Computed values

monoclinic InGaAl2N4 (indium gallium aluminum nitride) (No. 6) / GGA-PBEsol / CBM effective mass: 0.20 m₀
tetragonal InGa5Al2N8 (indium gallium aluminum nitride) (No. 119), (001) biaxial strain, ε = +1% / GLLB-SC / hole conductivity effective mass (directional harmonic mean): 0.524 m₀